First-principles data

At the r2SCAN level, hexagonal Ag2CuSn in P-6m2, hexagonal (at a pressure of 4 GPa) shows a density of states within about 0.2 eV of the Fermi level of 0.303 states/eV per atom. At the PBEsol level, tetragonal Hf2W3N5 in I4/mmm, tetragonal (remark: doubtful) shows a density of states within about 0.2 eV of the Fermi level of 0.387 states/eV per atom. At the r2SCAN level, tetragonal CrTaC2 in P4/mmm, tetragonal shows a density of states within about 0.2 eV of the Fermi level of 0.211 states/eV per atom, a mean Fermi velocity of 5.981 10⁵ m/s, a spin polarisation near the Fermi level of 21.57 %, a shear modulus (Hill average) of 202.1 GPa, a Young's modulus (Hill average) of 491.2 GPa and an elastic constant C11 of 570.5 GPa. At the r2SCAN level, orthorhombic ordered WZr0.5Ti0.5N2 in Pmm2, orthorhombic shows a density of states within about 0.2 eV of the Fermi level of 0.456 states/eV per atom. At the r2SCAN level, Mn2AlAs3 in P-6m2 (at 9 GPa) shows a density of states within about 0.2 eV of the Fermi level of 0.738 states/eV per atom, a spin polarisation near the Fermi level of -38.81 % and a largest spin moment on one atom of 2.553 μB. At the LDA level, monoclinic Ti4CN3 in C2/m, monoclinic (-0.8% axial strain in the [100] direction) shows a density of states within about 0.2 eV of the Fermi level of 0.366 states/eV per atom, an energy relative to the unstrained cell of 0.917 meV/atom and a uniaxial stress, positive in tension of -3.877 GPa. At the PBE level, cubic In3Bi in Fm-3m, cubic shows a density of states within about 0.2 eV of the Fermi level of 0.530 states/eV per atom. According to PBEsol, Fe2Co4PbSi in R-3m has a density of states within about 0.2 eV of the Fermi level of 0.646 states/eV per atom, a spin polarisation near the Fermi level of -26.16 % and a largest spin moment on one atom of 2.729 μB. At the r2SCAN level, tetragonal AuAlTeSe in P4/nmm, tetragonal shows a density of states within about 0.2 eV of the Fermi level of 0.200 states/eV per atom. According to vdW-DF2, monoclinic Ir4CdAlB4 in C2/m, monoclinic has a density of states within about 0.2 eV of the Fermi level of 0.234 states/eV per atom. According to r2SCAN, orthorhombic CoNiSi2 in Pmn21, orthorhombic has a density of states within about 0.2 eV of the Fermi level of 0.314 states/eV per atom. According to revTPSS, orthorhombic ordered W0.6Mo0.4 in Fmmm, orthorhombic has a density of states within about 0.2 eV of the Fermi level of 0.497 states/eV per atom.